DFT results

Within r²SCAN, neutral V<sub>H</sub> in K<sub>2</sub>RbH<sub>2</sub>F (I4/mmm) (30-atom supercell, referenced to the pure elements) is found to have an energy of formation of 1.14 eV.

Within r2SCAN+D3(BJ)+SOC, neutral V<sub>Hf</sub> (site 2 of 2) in ordered Hf<sub>0.75</sub>Ti<sub>0.25</sub>Se<sub>2</sub> (P-3m1) (36-atom supercell, referenced to the pure elements) (remark: doubtful: it includes the strain energy of another functional's geometry) is found to have an energy of formation of 8.07 eV.